Simulation summary

C16H2Br2F10N4 (P-1), at 6 GPa by HISS -> m$_{e}$* 2.74 mₑ